Simulation summary

monoclinic InGa₃P₂Bi₂ in No. 6 | PBEsol+D3(BJ) (remark: doubtful: it includes the strain energy of another functional's geometry) | energy of formation 0.0 eV/atom
orthorhombic HfTa₂W₃ in No. 35 | DFT-r2SCAN | energy of formation 0.1 eV/atom
tetragonal BaLa₃Zn₂ in No. 99 | AM05 | energy of formation -0.1 eV/atom
orthorhombic CaIr₂C₂ in No. 70 | DFT-r2SCAN | energy of formation 0.0 eV/atom
trigonal TiHf₂S₄Se₂ in No. 164 | r2SCAN+rVV10 | energy of formation -1.6 eV/atom
cubic NaPbIrH₆ in No. 216 | RPA@r2SCAN | energy of formation -0.1 eV/atom
rhombohedral LiCaRuGa₃ in No. 160 | DFT-r2SCAN | energy of formation -0.4 eV/atom
cubic Ti₃SnC in No. 221 | DFT-HSE06 | energy of formation -0.6 eV/atom